DFT results

[HSE06] GaTaN₂ (space group R3m, no. 160): calculated smallest direct band-gap energy Eg,dir = 1.71 eV, D_calc = 10.55 g/cm3, energy relative to competing phases = 340 meV atom⁻¹
[HSE06] Cs₂NaSbF₆ (space group Fm3̄m, no. 225): calculated smallest direct band-gap energy Eg,dir = 5.67 eV
[HSE06] HfZrO₄ (space group P4̄m2, no. 115): calculated smallest direct band-gap energy Eg,dir = 6.04 eV, bandgap calculated with spin–orbit coupling (SOC) = 5.96 eV
[HSE06] MgSi₂C₂ (space group R3̄m, no. 166): calculated smallest direct band-gap energy Eg,dir = 3.21 eV